First-principles data

Compound & Space group & System & Method & Remark & Result \\
\hline
rhombohedral Ga$_{4}$BAs$_{4}$Sb & R3m & (11$\bar{2}$0)-oriented surface, t$_{film}$ = 3.9 Å & PET-OMat-S (machine-learned potential) & - & surface energy per unit area 0.3 J/m² \\
PdAg2 & Pnma & (001) surface, 9.1 Å film & optB88-vdW & - & density of states N(E) averaged over approximately E$_{F}$ ± 0.2 eV 0.347 states/eV per atom \\
Hf4Ru5Sn & P4/mmm & - & MACE-MPA-0 (machine-learned potential) & without LO-TO splitting & highest Γ-point phonon frequency 212 cm-1 \\
orthorhombic ordered Mg$_{0.5}$Cd$_{0.5}$S$_{0.75}$Se$_{0.25}$ & Cmmm & neutral Cd-site vacancy ($\mathrm{V_{Cd}}$), 32-atom cell, μ$_{i}$ = μ$_{i}$(pure element) & SevenNet-0 (machine-learned potential) & - & formation energy E$_{f}$ 1.9 eV \\
tetragonal PdGaAl & I4mm & (100)-oriented surface, t$_{film}$ = 8.3 Å & r²SCAN & - & surface energy per unit area 1.1 J/m² \\
orthorhombic Zr$_{4}$V$_{8}$W$_{4}$C$_{7}$N & Fmm2 & - & r²SCAN & - & formation energy -0.5 eV per atom \\
trigonal SnPtS$_{2}$Te$_{2}$ & P3m1 & Ga atom occupying a Sn lattice site ($\mathrm{Ga_{Sn}}$), 11.1% Ga substitution & rVV10 & doubtful: it relaxed to a cell whose proportions differ from the given one's by over 8% & density of states N(E) averaged over approximately E$_{F}$ ± 0.4 eV 0.380 states/eV per atom \\
InGaAlSb3 & P2 & - & DD-PBE0 & - & calculated widest gap in the density of states around E$_{F}$ 0.545 eV; calculated ε(lowest unoccupied) − ε(highest occupied) 0.545 eV \\
BaSrZnP2 & Cmc21 & (010) surface, 8.3 Å film & GGA-PBEsol & - & calculated band gap 0.6 eV \\
tetragonal BaSr$_{2}$Zn & P4mm & neutral Sr-site vacancy ($\mathrm{V_{Sr}}$) (12-fold site), 32-atom cell, μ$_{i}$ = μ$_{i}$(pure element) & r2SCAN+SOC & doubtful: it includes the strain energy of another functional's geometry & formation energy E$_{f}$ 0.9 eV \\
orthorhombic BaSr$_{2}$Zn$_{4}$ & Immm & (100)-oriented surface, t$_{film}$ = 4.4 Å & HSE & doubtful: it includes the strain energy of another functional's geometry & surface energy per unit area 0.5 J/m² \\
tetragonal La$_{2}$Ir$_{3}$PtSn$_{4}$ & P$\bar{4}$m2 & neutral Pt interstitial ($\mathrm{Pt_{i}}$), 30-atom cell, μ$_{i}$ = μ$_{i}$(pure element) & r²SCAN & - & formation energy E$_{f}$ 0.5 eV \\
tetragonal Nb$_{3}$Au$_{2}$ & I4/mmm & Sn atom occupying an Au lattice site ($\mathrm{Sn_{Au}}$), 1/10 substitution & r2SCAN+SOC & - & substitution energy 0.5 eV \\
monoclinic Hf$_{2}$ZrTaS$_{8}$ & P2/m & neutral S-site vacancy ($\mathrm{V_{S}}$) (site 3 of 4), 24-atom cell, μ$_{i}$ = μ$_{i}$(pure element) & rev-vdW-DF2 & doubtful: it includes the strain energy of another functional's geometry & formation energy E$_{f}$ 4.4 eV \\
chalcopyrite CuBS$_{2}$ & - & Zn replacing B, substituted fraction x = 1/10 & PET-OMAD-S (machine-learned potential) & - & substitution energy -0.2 eV \\
Mg2IrZn2 & C2/c & Au substituting for Zn, 1 in 12 & GGA-PBEsol & - & substitution energy -0.3 eV \\